Computed values

CuMg$_2$Sc (space group #129) by r2SCAN => total magnetic moment per atom 0.0 Bohr magnetons per atom
cesium tetrafluoroarsenate(III) (space group #4) by r2SCAN => total magnetic moment per atom 0.0 Bohr magnetons per atom
lithium nickel oxide (space group #5) by r2SCAN+U+rVV10 => total magnetic moment per atom 0.0 Bohr magnetons per atom
BiRbS$_2$ (space group #166) by PBE => total magnetic moment per atom 0.0 Bohr magnetons per atom
CsSrBrCl2 (space group P42/mcm) by r2SCAN+rVV10 => total magnetic moment per atom 0.0 Bohr magnetons per atom
Be$_2$BO$_4$H (space group #61) by r2SCAN+rVV10 => total magnetic moment per atom 0.0 Bohr magnetons per atom
magnesium hexafluorosilicate (space group #148) by r2SCAN => total magnetic moment per atom 0.0 Bohr magnetons per atom
cubic ZrFeF$_6$ by PBE => total magnetic moment per atom 0.5 Bohr magnetons per atom